[optB86b-vdW] AbA-BcB-AbA-BcB-CaC-BcB-stacked 6L WS2, sites lettered from the bottom, anions in capitals (remark: not checked against measurements): mean electrostatic potential at layer 2's atoms minus layer 1's (from the bottom) = -48.9 mV, mean electrostatic potential at layer 3's atoms minus layer 2's (from the bottom) = 56.5 mV, mean electrostatic potential at layer 4's atoms minus layer 3's (from the bottom) = -57.2 mV, mean electrostatic potential at layer 5's atoms minus layer 4's (from the bottom) = -56.9 mV, mean electrostatic potential at layer 6's atoms minus layer 5's (from the bottom) = 48.8 mV